{"formula": "L10 AuCu", "case": "In incorporated on the Cu sublattice (In_Cu), 1 in 16", "xc": "HSE06", "remark": "doubtful: it relaxed to a cell whose proportions differ from the given one's by over 8%", "mean density of states in a window of roughly ±0.4 eV centred on EF [states/eV per atom]": 0.241}
{"formula": "CaGa2Sn", "sg": "#123", "xc": "AM05", "mean density of states in a window of roughly ±0.4 eV centred on EF [states/eV per atom]": 0.473}